Simulation summary

The (101) facet of ordered Ta₀.₁Nb₀.₉ [P4/mmm, tetragonal] (t_film = 12.8 Å) was studied in GGA-PBEsol, where its surface energy per unit area equals 2.7 J m-2. Within r²SCAN+rVV10, MoW₂Ge₃Si₃ [Amm2, orthorhombic] is found to have a mean atomic volume of 14 Å^3/atom. CsGdTe₄ [P4/nbm, tetragonal] was studied in GGA-PBEsol (remark: doubtful), where its maximum atom-resolved spin moment equals 6.962 Bohr magnetons. Co₃Ni [Pm3̄m, cubic] was studied in HSE, where its calculated energy band gap equals 0.0 eV. Within MS-PBEl, the point defect Bi(Si) (site 1 of 3) in VNi₂Si₃ [P4̄m2, tetragonal] (8.33% Bi doping) (remark: doubtful) is found to have a net spin magnetic moment per cell of 4.49 Bohr magnetons and a maximum atom-resolved spin moment of 1.052 Bohr magnetons. The (001) facet of Ti₄CSb₂ [I4/mmm, tetragonal] (t_film = 21.0 Å) was studied in LDA, where its density of states within about 0.2 eV of the Fermi energy equals 1.004 states/eV per atom. WRh₂ [P2₁/m, monoclinic] was studied in SevenNet-0 (machine-learned potential), where its mean atomic volume equals 15 Å^3/atom. The (100) facet of CaAuIn [Pnma, orthorhombic] (t_film = 7.3 Å) was studied in HSE, where its density of states within about 0.2 eV of the Fermi energy equals 0.482 states/eV per atom. Within rev-vdW-DF2, the point defect Nb(Hg) in cinnabar-type HgSe (substitution level 1/12) is found to have a substitution energy of 0.3 eV. Within HSE, Na2CdTiO4 [I-4] is found to have a length of lattice vector a of 5.103 Å, a unit-cell edge length c of 9.270 Å, a crystallographic density D_x of 3.719 g/cm³, an average nearest-neighbor distance of 1.989 Å and a shortest interatomic distance d_min of 1.817 Å. Within r²SCAN, the (100) surface of MgTi2Pt2 [P4/mbm] (7.5 Å film) is found to have a calculated energy band gap of 0.0 eV. Within HISS, the (110) facet of Ta₃MoN₄ [P2/m, monoclinic] (t_film = 7.5 Å) is found to have a density of states within about 0.2 eV of the Fermi energy of 0.371 states/eV per atom. The point defect N(C) in LaCo₃CuC [P6/mmm, hexagonal] (substitution level 1/6) was studied in BEEF-vdW, where its density of states within about 0.4 eV of the Fermi energy equals 0.814 states/eV per atom. Within HSE, the neutral point defect Cuᵢ in CuZnCr₄S₈ [I4̄m2, tetragonal] (supercell of 28 atoms) is found to have a density of states within about 0.4 eV of the Fermi energy of 0.171 states/eV per atom, a degree of spin polarisation around E_F of 67.41 %, a net spin magnetic moment per cell of 23.03 Bohr magnetons and a maximum atom-resolved spin moment of 2.945 Bohr magnetons. Within HSE, vanadium on the titanium site in Ti₂In [I4/mmm, tetragonal] (substitution level 1/18) is found to have a degree of spin polarisation around E_F of 8.85 %, a net spin magnetic moment per cell of 2.357 Bohr magnetons and a maximum atom-resolved spin moment of 2.483 Bohr magnetons. Within OFR2, the point defect Zr(Al) (6-fold site) in Cu₂Al₃ [P3̄m1, trigonal] (substitution level 1/27) is found to have a density of states within about 0.4 eV of the Fermi energy of 0.321 states/eV per atom.